Within PBE, V₃NbC₄ (space group Cmmm) is found to have a formation energy of -0.49 eV per atom.
Sb₂TlP₃ (space group P6̄m2) was studied in PBEsol, where its formation energy equals 0.31 eV per atom.
Within PBEsol, GeTiO3 (space group Amm2) (remark: doubtful: it includes the strain energy of another functional's geometry) is found to have a formation energy of -2.23 eV per atom.
Gd₃CoAu (space group C2/m) was studied in PBE+U, where its formation energy equals -0.38 eV per atom.
cubic double perovskite Sr₂ZnWO₆ was studied in r2SCAN, where its formation energy equals -2.72 eV per atom.
NiAs-type CrTe (space group P6₃/mmc) was studied in PBEsol (remark: not the ground state), where its formation energy equals 0.08 eV per atom.
Within PET-OMAD-S (machine-learned potential), B2 VRu (space group Pm3̄m) is found to have a formation energy of -0.23 eV per atom.
ordered Hf₀.₅Zr₀.₅S₂ (space group Pc) was studied in PBE (remark: doubtful: it includes the strain energy of another functional's geometry), where its formation energy equals -1.56 eV per atom.
Within LDA, BeZnSeTe (space group R3m) (remark: doubtful: it includes the strain energy of another functional's geometry) is found to have a formation energy of -0.44 eV per atom.
Within PBEsol, BaFe₂P₂Br₂ (space group C2/m) is found to have a formation energy of -0.55 eV per atom.
Within PBEsol, ordered YTa₀.₅Nb₀.₅O₄ (space group Immm) is found to have a formation energy of -3.18 eV per atom.
ZrPtSi (space group F4̄3m) was studied in r2SCAN, where its formation energy equals -1.14 eV per atom.
Within PBE, LuCo₄Ge₂ (space group P4₂/mnm) is found to have a formation energy of -0.38 eV per atom.
NiCuAl6 (space group P-6m2) was studied in LDA, where its formation energy equals -0.12 eV per atom.
Within PBE, VCrIrB₂ (space group Cmcm) is found to have a formation energy of -0.54 eV per atom.
Within PBE, Ag₅PdSn₂ (space group Pmm2) is found to have a formation energy of -0.10 eV per atom.
Within PBE, Pb2SnNb3O9 (space group P4/mmm) is found to have a formation energy of -1.99 eV per atom.
Ag₂PbPBr (space group Cmmm) was studied in LDA, where its formation energy equals 0.04 eV per atom.
Within PBEsol, ordered Hf₀.₅Zr₀.₅SnO₄ (space group Pm) is found to have a formation energy of -2.45 eV per atom.
Within PBE, VMn2Rh3Ge3 (space group Ima2) is found to have a formation energy of -0.34 eV per atom.
Within PBE, LiMnNbO₄ (space group P4₃22) is found to have a formation energy of -2.24 eV per atom.
SrHfTa₂O₈ (space group Cm) was studied in PBE (remark: doubtful: it includes the strain energy of another functional's geometry), where its formation energy equals -3.11 eV per atom.
TaReS₃Se (space group P3m1) was studied in PBE+D3(BJ), where its formation energy equals -0.71 eV per atom.
grattarolaite (Fe3PO7) (space group R3m) was studied in PBEsol (remark: not the ground state), where its formation energy equals -1.50 eV per atom.